Simulation summary

Na4HCl3 (Pm-3m, #221) by GGA-PBEsol => calculated band gap 4.09 eV
w-BN (P63mc) by HSE06@PBE => calculated band gap 6.59 eV [experiment: BN (h-BN, P63/mmc): band gap = 6.1 eV]
L10 NiCu by r2SCAN meta-GGA => calculated band gap 0.00 eV
alpha-CaF2, biaxially strained by +2% in the (111) plane by HSE06@PBE => calculated band gap 9.36 eV [experiment: unstrained CaF2 (Fm-3m): band gap = 12.1 eV]